First-principles data

SmMgN$_{2}$S in P4/nmm, tetragonal
functional: r²SCAN+rVV10
density: 4.52 g/cm³